1. trigonal Y₂BaSe₃ [P3̄m1, #164]: r2SCAN+rVV10 V/N 27 Å³/atom